transition-state theory on r2SCAN+rVV10 (no better than guessing on published processes) predicts that the initial uptake of MoCl5 after the inhibitor diethyl disulfide (100 Pa; a layer with a one-molecule gap in each cell wherever it stays) on bare W(110) vs. amorphous Si3N4, NH2 and NH densities 4.3 and 4.3 nm⁻² (precursor gas at 10 Pa) (remark: this method missed its lab check on sticking probabilities; first steps on ideal surfaces, not a film's selectivity; one patch of a glass that a learned potential made; the slab has a lower form; this approach missed its lab check on selectivity; uptake on Si3N4 may be too high; uptake on W(110) is rough) has a log10 of the uptake rate ratio of W(110) to Si3N4 at 250 °C of 0.0, a log10 of the uptake rate ratio of W(110) to Si3N4 at 400 °C of 0.1 and a log10 of the uptake rate ratio of W(110) to Si3N4 at 550 °C of 0.5.